SG4 predicts that MgZnSe2 (R-3m, No. 166) has a lowest ω_opt(Γ) (< 0 if imaginary) of 64.55 1/cm.

DFT-HSE06 gives Be2Zn3CdSe2Te4 (C2, No. 5) (+2% [100] uniaxial strain) a lowest ω_opt(Γ) (< 0 if imaginary) of 47.97 1/cm.

EAM (force field) gives Co4PtNi (P6/mmm, No. 191) a lowest ω_opt(Γ) (< 0 if imaginary) of -92.58 1/cm.

DFT-r2SCAN gives CuZr2Sb3 (P-4m2, No. 115) a lowest ω_opt(Γ) (< 0 if imaginary) of 67.24 1/cm.

DFT-r2SCAN gives ZnSiS3 (R-3, No. 148) a lowest ω_opt(Γ) (< 0 if imaginary) of 70.49 1/cm, a mean high-frequency relative permittivity of 6.607, a n_avg (long-wavelength limit, mean over directions) of 2.570 and a birefringence (n_e − n_o) of -0.430.

DFT-HSE06 gives Ca3GeF2 (Cmcm, No. 63) (lattice fixed to that of Ca3SnF2) a lowest ω_opt(Γ) (< 0 if imaginary) of 52.12 1/cm.

PET-MAD-S 1.6 (machine-learned potential) gives NaRhS2 (P-3m1) a lowest ω_opt(Γ) (< 0 if imaginary) of 138.1 1/cm.

DFT-PBEsol gives Na2BaS2 (P-3m1) a lowest ω_opt(Γ) (< 0 if imaginary) of 104.3 1/cm, an average lattice thermal conductivity at 300 K of 2.812 W m⁻¹ K⁻¹, a phonon thermal conductivity perpendicular to the c-axis at 300 K of 3.031 W m⁻¹ K⁻¹, a lattice thermal conductivity parallel to c (300 K) of 2.375 W m⁻¹ K⁻¹, an average lattice thermal conductivity of the isotopically pure crystal at 300 K of 2.818 W m⁻¹ K⁻¹ and a mean high-frequency relative permittivity of 4.175.

rVV10 predicts that CoBr3 (C2/m, No. 12) has a lowest ω_opt(Γ) (< 0 if imaginary) of 75.42 1/cm.

DFT-PBEsol predicts that RbMgAgTe2 (I-4m2, No. 119) has a lowest ω_opt(Γ) (< 0 if imaginary) of 47.35 1/cm, a mean high-frequency relative permittivity of 6.415 and a n_avg (long-wavelength limit, mean over directions) of 2.533.

DFT-HSE06 predicts that TaTi2InB (P4/mmm, No. 123) has a lowest ω_opt(Γ) (< 0 if imaginary) of 115.1 1/cm.

DFT-HSE06 gives CaMgTe2 (R-3m, No. 166) a lowest ω_opt(Γ) (< 0 if imaginary) of 78.69 1/cm.

SevenNet-0 (machine-learned potential) gives Sc3AlSi2 (Immm, No. 71) a lowest ω_opt(Γ) (< 0 if imaginary) of 104.0 1/cm.

Stillinger-Weber (force field) gives CdZn3Te4 (P-4m2) a lowest ω_opt(Γ) (< 0 if imaginary) of 48.48 1/cm.

PET-MAD-S 1.6 (machine-learned potential) predicts that Rb5BrI4 (I4/mmm, No. 139) has a lowest ω_opt(Γ) (< 0 if imaginary) of 17.65 1/cm.

DFT-PBEsol gives Ba2CdB2O6 (C2/m, No. 12) a lowest ω_opt(Γ) (< 0 if imaginary) of 86.55 1/cm, a mean high-frequency relative permittivity of 3.667 and a n_avg (long-wavelength limit, mean over directions) of 1.915.